{"formula": "Zr2ZnPd8Ag", "sg": "No. 107", "case": "distant dopant pair", "xc": "PBEsol", "density of states within about 0.4 eV of the Fermi level [states/eV per atom]": 0.223}
{"formula": "ZrPtSe2Te2", "sg": "No. 156", "case": "neutral zirconium vacancy defect (next to 6 Se), 36-atom supercell", "xc": "HSE06", "density of states within about 0.4 eV of the Fermi level [states/eV per atom]": 0.252}
{"formula": "Rb2TcCl6", "sg": "Fm-3m", "case": "neutral Tc vacancy, 36-atom cell", "xc": "r2SCAN", "density of states within about 0.4 eV of the Fermi level [states/eV per atom]": 0.782}
{"formula": "Nb4GeC2Sb", "sg": "No. 187", "case": "neutral carbon vacancy defect, 32-atom supercell", "xc": "r2SCAN", "density of states within about 0.4 eV of the Fermi level [states/eV per atom]": 0.429}
{"formula": "B8 aluminum arsenide", "case": "copper incorporated on the aluminum sublattice, 8.33% Cu substitution", "xc": "HSE06", "density of states within about 0.4 eV of the Fermi level [states/eV per atom]": 0.264}
{"formula": "La2Te5", "sg": "No. 11", "case": "chlorine incorporated on the tellurium sublattice (site 5 of 5), 1 in every 20 substituted", "xc": "r2SCAN+D4", "density of states within about 0.4 eV of the Fermi level [states/eV per atom]": 0.252}
{"formula": "V2SeS", "sg": "No. 26", "xc": "MS-B86bl", "density of states within about 0.4 eV of the Fermi level [states/eV per atom]": 0.771}
{"formula": "CsCl-type RhIn", "sg": "No. 221", "case": "antimony incorporated on the rhodium sublattice, 1 in every 16 substituted", "xc": "HSE06", "density of states within about 0.4 eV of the Fermi level [states/eV per atom]": 0.393}
{"formula": "Ca4GeP", "sg": "P4/mmm", "case": "Cd substituting for Ca, 1 in 16", "xc": "LDA", "density of states within about 0.4 eV of the Fermi level [states/eV per atom]": 0.443}
{"formula": "IrNiSe4", "sg": "C2/m", "case": "Cl substituting for Se (next to 2 Ir and 1 Ni), 1 in 24", "xc": "rev-vdW-DF2", "density of states within about 0.4 eV of the Fermi level [states/eV per atom]": 0.453}
{"formula": "Y3Ni2AuIn3", "sg": "P31m", "xc": "r2SCAN+SOC", "density of states within about 0.4 eV of the Fermi level [states/eV per atom]": 0.597}
{"formula": "Pd2Cu3", "sg": "C2/m", "case": "Au substituting for Pd, 1 in 12", "xc": "AM05", "density of states within about 0.4 eV of the Fermi level [states/eV per atom]": 0.396}
{"formula": "CaIr2Ge2", "sg": "No. 139", "case": "platinum incorporated on the iridium sublattice, 1 in every 10 substituted", "xc": "LDA", "density of states within about 0.4 eV of the Fermi level [states/eV per atom]": 0.309}
{"formula": "VWCr2", "sg": "P4/mmm", "case": "Bi substituting for W, 1 in 8", "xc": "OFR2", "density of states within about 0.4 eV of the Fermi level [states/eV per atom]": 0.777}
{"formula": "Mo6CuPt", "sg": "No. 200", "xc": "PBEsol", "remark": "doubtful", "density of states within about 0.4 eV of the Fermi level [states/eV per atom]": 0.911}
{"formula": "Na16Ba6N", "sg": "No. 229", "case": "neutral sodium vacancy defect (8-fold site), 46-atom supercell", "xc": "r2SCAN", "density of states within about 0.4 eV of the Fermi level [states/eV per atom]": 0.758}
{"formula": "Mg3TiRh4", "sg": "P4/mmm", "case": "neutral Ti-on-Mg antisite (site 2 of 3), 32-atom cell", "xc": "PBEsol", "density of states within about 0.4 eV of the Fermi level [states/eV per atom]": 0.355}
{"formula": "Ru2NiCuAl2", "sg": "No. 99", "case": "neutral antisite nickel on the copper sublattice, 24-atom supercell", "xc": "PBEsol", "density of states within about 0.4 eV of the Fermi level [states/eV per atom]": 0.943}
{"formula": "Ti2MnRh2CuGa2", "sg": "No. 115", "case": "neutral copper vacancy defect, 32-atom supercell", "xc": "HSE12", "density of states within about 0.4 eV of the Fermi level [states/eV per atom]": 0.222}
{"formula": "ZrPt7Ge2", "sg": "No. 69", "case": "iron incorporated on the platinum sublattice (10-fold site), 1 in every 21 substituted", "xc": "PBEsol", "density of states within about 0.4 eV of the Fermi level [states/eV per atom]": 0.348, "spin polarisation near the Fermi level [%]": -13.70, "net spin moment of the cell [μB]": 1.162, "largest spin moment on one atom [μB]": 1.454}
{"formula": "TaPtZn2", "sg": "No. 99", "case": "manganese incorporated on the tantalum sublattice, 1 in every 8 substituted", "xc": "PBEsol", "density of states within about 0.4 eV of the Fermi level [states/eV per atom]": 0.374, "spin polarisation near the Fermi level [%]": 0.10, "net spin moment of the cell [μB]": 1.697, "largest spin moment on one atom [μB]": 2.309}
{"formula": "ZrNi2Si2", "sg": "No. 139", "case": "gold incorporated on the silicon sublattice, 1 in every 10 substituted", "xc": "r2SCAN", "density of states within about 0.4 eV of the Fermi level [states/eV per atom]": 0.618}
{"formula": "Ta8Nb2C5", "sg": "No. 2", "case": "manganese incorporated on the tantalum sublattice (site 1 of 4), 1 in every 16 substituted", "xc": "r2SCAN+rVV10", "density of states within about 0.4 eV of the Fermi level [states/eV per atom]": 0.302, "spin polarisation near the Fermi level [%]": 12.01, "net spin moment of the cell [μB]": 2.794, "largest spin moment on one atom [μB]": 3.124}
{"formula": "Ca3Pt4Si2", "sg": "No. 12", "xc": "HSE06", "density of states within about 0.4 eV of the Fermi level [states/eV per atom]": 0.384}